{"compound": "α-Ga2O3 (R-3c) with Hf on 6.25% of the Ga sites (2.6×10²¹ cm⁻³)", "system": "periodic array of neutral dopants, at the undoped r2SCAN lattice, no spin-orbit coupling", "method": "TASK on r2SCAN geometries", "remark": "the same calculation in HSE06 missed its lab check", "optical effective mass along c (undoped host with as many electrons in rigid bands) [m_e]": 0.567, "optical effective mass perpendicular to c (undoped host with as many electrons in rigid bands) [m_e]": 0.526}
{"compound": "rutile GeO2 (P42/mnm) with Sb on 4.17% of the Ge sites (1.5×10²¹ cm⁻³)", "system": "periodic array of neutral dopants, at the undoped r2SCAN lattice, no spin-orbit coupling", "method": "TASK on r2SCAN geometries", "remark": "the same calculation in HSE06 missed its lab check", "optical effective mass along c (undoped host with as many electrons in rigid bands) [m_e]": 0.444, "optical effective mass perpendicular to c (undoped host with as many electrons in rigid bands) [m_e]": 0.533}
{"compound": "GaAlAs2 (P-4m2) with Te on 3.12% of the As sites (6.8×10²⁰ cm⁻³)", "system": "ordered alloy, periodic array of neutral dopants, at the undoped r2SCAN lattice, no spin-orbit coupling", "method": "HSE06 on r2SCAN geometries", "remark": "this method missed its lab check", "optical effective mass along c (undoped host with as many electrons in rigid bands) [m_e]": 0.368, "optical effective mass perpendicular to c (undoped host with as many electrons in rigid bands) [m_e]": 0.307}
{"compound": "2H-MoS2 (P63/mmc) with Zr on 12.5% of the Mo sites (2.3×10²¹ cm⁻³)", "system": "bulk layered crystal, periodic array of neutral dopants, at the undoped r2SCAN+rVV10 lattice, no spin-orbit coupling", "method": "LAK on r2SCAN+rVV10 geometries", "remark": "the same calculation in HSE06 missed its lab check", "optical effective mass along c (undoped host with as many holes in rigid bands) [m_e]": 1.61, "optical effective mass perpendicular to c (undoped host with as many holes in rigid bands) [m_e]": 0.937}
{"compound": "P63mc ZnO containing 1.2×10²¹ cm⁻³ of P_Zn substitutional defects (2.78% of Zn sites)", "system": "q = 0 dopants in a periodic supercell, undoped-host r2SCAN lattice parameters, site symmetry Cs, scalar-relativistic", "method": "LAK on r2SCAN geometries", "remark": "the same calculation in HSE06 missed its lab check; another form is close in energy, and other methods may prefer it", "optical effective mass along c (undoped host with as many electrons in rigid bands) [m_e]": 0.458, "optical effective mass perpendicular to c (undoped host with as many electrons in rigid bands) [m_e]": 0.475}